DFT results

[Ta(C₃H₄O₃)(OH)₄]⁻(aq), distorted octahedral, singlet, ligand bound by 1 alcohol O and 1 carboxyl O; ligand, in any protonation state: L-lactate; ωB97M-V/SMD//B3LYP-D4 with no outer waters; IAO partial charge of Ta: 1.97 e; intrinsic atomic orbital charge on the L-lactate ligand: -1.13 e; IAO charge per coordinated OH group (avg.): -0.46 e; intrinsic atomic orbital (IAO) charge of the most positive hydrogen: 0.406 e